Simulation summary

reaction Ru(dmbd)(CO)* → Ru(dmbd)* + CO* on Al-terminated RuAl(100), dmbd: 2,3-dimethylbutadiene; rev-vdW-DF2; dTS(Ru-C), breaking bond 2.70 Å; ν‡ (magnitude of the imaginary frequency, fixed slab) 89 cm-1; Q_ads^TS (Bader, net) -2.41 e; ΔZPE‡ (forward) -0.03 eV
decomposition of adsorbed RuCl2(CO)2 to adsorbed RuCl2(CO) and adsorbed CO on Ru(0001) with 4.9 preadsorbed I atoms per nm², 1.02 nm² cell; rev-vdW-DF2 (remark: the barrier may be too low, as DFT didn't follow the whole path); dTS(Ru-C), breaking bond 2.91 Å; ν‡ (magnitude of the imaginary frequency, fixed slab) 156 cm-1; Q_ads^TS (Bader, net) -0.97 e; ΔZPE‡ (forward) -0.05 eV
the reaction Ru(chd)(CO)3* → Ru(chd)(CO)2* + CO* on Ru/Si-terminated CsCl-type RuSi(110) precovered with 12.9 Si per nm², 1.7 nm² cell, chd: 1,3-cyclohexadiene; rev-vdW-DF2; dTS(Ru-C), breaking bond 2.59 Å; ν‡ (magnitude of the imaginary frequency, fixed slab) 34 cm-1; Q_ads^TS (Bader, net) -0.57 e; ΔZPE‡ (forward) -0.02 eV